First-principles data

Calculations on a Zn atom (bonded to 4 O; to 5 O without the defect; 2.67 Å from the defect) at an O vacancy (charge +2; the missing O was bonded to 1 In and 3 Zn; nearest metals Zn at 1.9 Å, In at 2.6 Å, Zn at 2.7 Å, Zn at 2.7 Å and Zn at 3.1 Å) in amorphous In-Zn oxide (In:Zn = 1:3) with r²SCAN (remark: such values missed their lab check; a learned potential made the glass) yield a ⁶⁷Zn quadrupole coupling constant (C_Q) of 29.6 MHz and an asymmetry η_Q of the quadrupole coupling tensor of 0.83.